DFT results

According to DFT (r2SCAN), Si-doped Σ5 (310)[001] symmetric tilt grain boundary of bcc Mo (1 solute atom per 0.78 nm²) (remark: this method missed its lab check) has a segregation energy at the preferred site with respect to the substitutional position in bulk Mo (negative = exothermic) of -0.58 eV.